Simulation summary

Task: estimate the PET-OMat-S (machine-learned potential) result for Co₄Pd₃Ni₃ (P3m1, trigonal).
Answer: formation energy 0.07 eV per atom

Q: What does hybrid DFT (HSE06) give for NaGeBiTe₃ (P3m1, trigonal)?
A: The calculated direct gap Eg,dir is 1.547 eV and the reciprocal of the direction-averaged inverse hole effective mass is 0.440 m_0.